Simulation summary

When a (010)-oriented Pb₅SnTe₆ surface [C2/m] (t_film = 20.4 Å) is calculated with WC, the theoretical E_g (direct) is 0.481 eV. When RhPt₂ZnO₆ [Cmmm] is calculated with DFT-PBEsol, the density of states N(E) averaged over approximately E_F ± 0.4 eV is 0.300 states/eV per atom and the electron spin polarization in an energy window around E_F is -21.27 %.